formula, symmetry, system, theory, remark, result
interfacial N-vacancy–H complex in the coherently strained Al0.25Ga0.75N/GaN(0001) heterostructure, -, "1.0 Å into the Al0.25Ga0.75N from interface 1, the Ga face, (0001), of GaN against Al0.25Ga0.75N", HSE06, one site in one model; not checked against measurements, energy required to remove the H atom to a free neutral atom at fixed defect charge +1 1.16 eV; energy required to remove the H atom to a free neutral atom at fixed defect charge 0 2.17 eV; binding energy with respect to free atomic hydrogen for a Fermi level at the GaN conduction-band edge (positive means favourable) 2.16 eV
non-crystalline In-Zn oxide of metal composition In:Zn = 1:2, -, "O atom (bonded to 2 In and 2 Zn; 2.78 Å from the defect) at interstitial H (charge -1; as H on metal; nearest metals Zn at 1.8 Å, In at 2.0 Å, Zn at 2.8 Å, Zn at 3.0 Å and In at 3.0 Å)", HSE06 on r2SCAN geometries, "such values missed their lab check; a learned potential made the glass; usually not the lowest form at this charge; the sign means little, as η is near 1", oxygen-17 quadrupolar coupling C_Q 2.26 MHz
gas-phase dissociation NbF4(OiPr) → NbF3(OiPr) + F, -, -, PBE0-D3(BJ)//ωB97X-D3(BJ), not checked against measurements, bond cleavage energy at 0 K 5.27 eV
cadmium telluride (CdTe), -, "lead-for-cadmium substitution (Pb_Cd), net spin 0 μB at charge +2 and 1 μB at charge +1", r²SCAN, one charge would lose its carrier to a band; this method missed its lab check, charge-state transition level (2+/+) referenced to the VBM -0.18 eV; charge-state transition level (2+/+) under the CBM 1.35 eV
(CO)_Se defect in isolated 1L 1T-PtSe2, -, -, rev-vdW-DF2, such values missed their lab check, charge-state transition level (+/0) referenced to the VBM 0.03 eV; charge-state transition level (+/0) under the CBM 1.28 eV; absolute (+1/0) transition level (vacuum level = 0) -5.84 eV; charge-state transition level (0/-) referenced to the VBM 1.05 eV; charge-state transition level (0/-) under the CBM 0.26 eV; absolute (0/-1) transition level (vacuum level = 0) -4.81 eV
amorphous TiSi2O6 network, -, "reaction Si-O + H2O → Si-OH + H-O of one molecule with one Si-O bond, at one 1.66 Å bond picked for a low transition state, with the attacked Si bonded to 4 O, and the leaving O to 1 Si and 1 Ti at an angle of 142° to the bond", r2SCAN+rVV10, a learned potential made the glass; other bonds change too; counted from a lower form of the glass, ZPE correction to the energy of the reactant complex (relative to the isolated molecule and pristine glass) 0.12 eV; ZPE-corrected minus uncorrected reaction energy (both measured from the free gas and the empty glass) 0.10 eV
Sn(NMe2)4 adsorbed on a free monolayer of WSe2, -, "coverage 0.66 per nm², intact", ωB97M-V//r2SCAN+rVV10, not checked against measurements, E_ads (negative for stable adsorption) -0.91 eV
Al3Ni2, P-3m1, "unsupported Ø 0.59 nm nanowire with [0001] axial orientation, made, 10 atoms per repeat, as Al6Ni4", RPBE on rescaled r2SCAN geometries, this method missed its lab check on elements' work functions; counted from a Fermi level inside its gap, Φ 4.23 eV
non-crystalline Ga-Zn oxide of metal composition Ga:Zn = 1:5, -, "O atom (bonded to 4 Zn; 2.83 Å from the defect) at an O vacancy holding one H (charge +1; as H on metal; the missing O was bonded to 5 Zn; nearest metals Zn at 2.1 Å, Zn at 2.1 Å, Zn at 2.4 Å, Zn at 2.4 Å and Zn at 2.8 Å)", HSE06 on r2SCAN geometries, such values missed their lab check; a learned potential made the glass, oxygen-17 quadrupolar coupling C_Q 2.76 MHz
monoclinic ZrO2, P21/c, "Nb on Zr's site next to a vacancy of O, charge 0, spin 1/2, on the O site with 4 Zr at a mean 2.21 Å, about C1 symmetry, nucleus: Zr with 6 O at 2.03 to 2.31 Å, 3.35 Å from the atom with the most spin", HSE06, -, integrated spin magnetization in the atom's Voronoi volume -0.004 electrons; s-projected spin magnetization within the atom's PAW sphere -0.001 electrons; d contribution to the site's PAW-sphere spin magnetisation 0.001 electrons
"Hf0.5Zr0.5O2:Ba (Pca2₁, 3.12% cation-site substitution, 1.56% of O sites vacant for charge balance)", -, "(111) film at -1% biaxial strain, one quasi-random Zr16Hf15BaO63 cell, uniform polarization reversal with oxygen crossing the cation planes, through Pbcm", LDA, the same calculation in r2SCAN+rVV10 missed its lab check; real films switch at far lower fields, "forward intrinsic coercive field (maximum-slope estimate from the switching path) 19.1 MV/cm; intrinsic coercive field from the maximum slope of the switching path, backward 17.7 MV/cm"
gaseous AsI, -, name: arsenic monoiodide, G0W0@ωB97X-D3(BJ)//ωB97X-D3(BJ), not checked against measurements, "EB of occupied level 1 (numbered from the HOMO, degenerate levels grouped) 8.7 eV; EB of occupied level 2 (numbered from the HOMO, degenerate levels grouped) 10.3 eV; EB of occupied level 3 (numbered from the HOMO, degenerate levels grouped) 11.1 eV; EB of occupied level 4 (numbered from the HOMO, degenerate levels grouped) 11.1 eV; EB of occupied level 5 (numbered from the HOMO, degenerate levels grouped) 11.7 eV; EB of occupied level 6 (numbered from the HOMO, degenerate levels grouped) 17.0 eV"
rock-salt PbSe, Fm-3m, "Gd on Pb's site, with the pure elements as reservoirs", HSE06, the guest's 4f shell is frozen; not checked against measurements, "ΔHf (EF = E_VBM + Eg/2) -3.88 eV; favored charge state for the Fermi level at the gap center 1 e; E_f(q = +1, EF = E_VBM) -4.24 eV"
one Sn atom inserted into a silicon-rich a-SiN:H network containing 13% hydrogen, -, "charge +4, Fermi level at mid-gap, mean over cells' lowest sites", r²SCAN, not checked against measurements; the glass is a bond-switching model; charge or spin leaves the guest in some cells, solution energy referenced to bulk Sn 7.18 eV; formation energy with μ_Sn set to the energy of an isolated Sn atom 4.06 eV
indium phosphide (InP), -, "complex of a beryllium-for-indium substitution and a missing phosphorus atom (Be_In–v_P), charge +2, C3v symmetry, local vibrational mode: the 3rd highest of 4 found about its light atoms, in a phonon gap", r²SCAN, "its lab check passed, but had no case like this; the defect has a further local mode, which wasn't calculated; further local modes may be missing", "harmonic frequency 257 1/cm; harmonic vibrational frequency (64-site supercell, single k-point) 259 1/cm"
"Ge(100)-(2×1), with one H on each dimer atom", -, "etch step (*Ge)2(*GeH)Ge• + CF4(g) → (*Ge)2(*GeH)GeF + CF3(g) (the dangling bond taking F from CF4), 1.28 nm² cell", r2SCAN+rVV10, "its k-points omit Γ, so the gap may be too wide", "HOMO level of the slab before the etch step (E_vac = 0) -4.93 eV; energy of the lowest unoccupied state of the initial slab, referenced to vacuum -4.18 eV; vacuum-referenced energy of the slab's highest occupied state after reaction and desorption of any volatile product -5.22 eV"